First-principles data

| Formula | Space group | System | Functional | Remark | Formation energy [eV] |
|---|---|---|---|---|---|
| Sc8As3Te3Se | R-3m | neutral Te interstitial, 30-atom cell, from the pure elements | r²SCAN+SOC | doubtful: it includes the strain energy of another functional's geometry | -3.54 |
| LiMgBN2 | I-4m2 | neutral Mg vacancy, 45-atom cell, from the pure elements | SevenNet-l3i5 (machine-learned potential) | - | 4.99 |
| Y4Pd3Ge | Pmm2 | neutral interstitial H atom (H_i), 32-atom supercell, referenced to the pure elements | PET-OMat-S (machine-learned potential) | - | -0.53 |
| Hf2ZrN2 | R3m | neutral vacancy on the Hf sublattice (V_Hf) (site 2 of 2), 35-atom supercell, referenced to the pure elements | optB88-vdW | doubtful: it includes the strain energy of another functional's geometry | 3.29 |
| In2BiTe | R-3m | neutral vacancy on the In sublattice (V_In), 28-atom supercell, referenced to the pure elements | DFT (r2SCAN) | - | 0.88 |
| Ca2Pt4GaSn3 | P-4m2 | neutral H interstitial, 30-atom cell, from the pure elements | DFT (r2SCAN) | - | 0.07 |
| ZrIr2Cu | P4/mmm | neutral vacancy on the Zr sublattice (V_Zr), 32-atom supercell, referenced to the pure elements | DFT (r2SCAN) | - | 5.42 |
| Ba2SrTi3O9 | Cmm2 | neutral vacancy on the O sublattice (V_O) (site 2 of 4), 30-atom supercell, referenced to the pure elements | DFT (PBEsol) | - | 5.33 |
| Sr2Au3Ga | Pmm2 | neutral vacancy on the Au sublattice (V_Au) (next to 3 Au), 24-atom supercell, referenced to the pure elements | mBEEF | doubtful: it includes the strain energy of another functional's geometry | 1.24 |
| Sn7Ge3Si4 | P1 | neutral Ge vacancy (site 1 of 3), 42-atom cell, from the pure elements | DFT (PBEsol) | doubtful: a label or description may not fit the structure that was computed | 1.82 |
| CaLa2Zn | P4/mmm | neutral native La interstitial (La_i), 32-atom supercell, referenced to the pure elements | r²SCAN+D3(BJ) | doubtful | 1.28 |
| Sr3Ni3Ga4 | R3m | neutral interstitial O atom (O_i), 30-atom supercell, referenced to the pure elements | vdW-DF-cx | doubtful: it includes the strain energy of another functional's geometry | -3.85 |